Computed values

formula & symmetry & system & theory & result \\
\hline
ZnCd$_{3}$S$_{3}$Te & P3m1 & uniaxial strain ∥ [11$\bar{2}$0]: +1% & DFT-r2SCAN & average volume per atom 26 Å³ per atom \\
CGe$_{14}$Si & P3m1 & - & GFN1-xTB (tight binding) & electronic density of states near the Fermi level (within about 0.4 eV) 0.140 states/eV per atom \\